Computed values

non-crystalline In–Ga–Zn oxide with [In]:[Ga]:[Zn] = 4:2:3, O atom (bonded to 3 In and 1 Zn at 2.05 to 2.21 Å), defect-free, quenched sample 1 | HSE06 on r²SCAN geometries (remark: such values missed their lab check; a learned potential made the glass) | ¹⁷O NMR quadrupolar coupling parameter C_Q 2.10 MHz